Calculated properties

Crystal & Symmetry & Functional & Remark & ΔH_mix relative to LaNbO4 (I41/a) and YNbO4 (I41/a) [meV per atom] \\
\hline
tetragonal LaYNb2O8 & I-4 & DFT-PBEsol & doubtful: the cell and its end members may not have kept one structure & 12.60 \\